Computed values

DD-r2SCANH with spin-orbit coupling gives orthorhombic RbBiCl₂F₂ (Cmcm) a calculated bandgap energy of 5.65 eV.
HSE06 gives orthorhombic MgThS₃ (Cmcm) a calculated bandgap energy of 1.89 eV.
HSE06 gives Na2MgO2 (Pnma) a calculated bandgap energy of 3.75 eV.
HSE06 predicts that monoclinic PbZn₅P₂Br₆ (Pm) has a calculated bandgap energy of 2.68 eV.